DFT results

Hf3NbTi2C6 (C2/m), +1% biaxial strain in the (001) plane; DFT-PBE; unit cell dimension a: 16.67 Å; lattice constant b: 3.231 Å; length of lattice vector c: 5.514 Å; density: 9.401 g/cm³; average nearest-neighbor distance: 2.251 Å; minimum first-shell distance around Ti: 2.218 Å
LiV2O4 (P21/m), -4.5% uniaxial strain along [001], other dimensions held; DFT-PBE; net magnetic moment μ: 0.43 μB per atom
hafnium zirconium titanium oxide (HfZr2TiO8) (Cm); DFT-PBE; unit cell dimension a: 11.20 Å; lattice constant b: 3.978 Å; length of lattice vector c: 7.924 Å; density: 5.397 g/cm³; average nearest-neighbor distance: 2.020 Å; cell angle beta (conventional cell): 110.7 °
rutile SnO2 (P42/mnm), +0.75% shear strain between [100] and [001]; DFT-PBE; strain energy per atom: 0.190 meV/atom; stress in shear: 0.636 GPa
half-Heusler TiCoSb (F-43m), at 2 GPa; DFT-r2SCAN; lowest zone-center optical phonon frequency (negative if imaginary): 242.1 1/cm
tungsten molybdenum nitride (WMoN) (R3m), P = 3 GPa; DFT-PBEsol; mean atomic volume: 11.8 A^3/atom
Zn6S3SeTe2 (P3m1); PET-OMAD-S (machine-learned potential); isotropic shear modulus μ (Hill approximation): 27.22 GPa; Hill Young's modulus EH: 71.13 GPa; C11: 99.73 GPa; C12: 45.32 GPa; C13: 34.31 GPa; C33: 125.1 GPa
GeSiO4 (Cmmm), (001)-plane biaxial strain: +3%; PBE+D3; mean atomic volume: 9.3 A^3/atom